Calculated properties

When Li₂CoGe₃ (space group P6₃/mmc, #194) is calculated with r2SCAN, the net magnetization is 0.0 μ_B/atom. When NaGaBr₂Cl₂ (space group Cmcm, #63) is calculated with r2SCAN, the r2SCAN electronic dielectric constant is 2.83. We ran PBE on CsNaFe₂O₄ (space group Pma2, #28) and found that its formation enthalpy is -1.5 eV atom⁻¹. When I (space group I4₁/amd, #141) is calculated with PBE, the formation enthalpy is 0.1 eV atom⁻¹.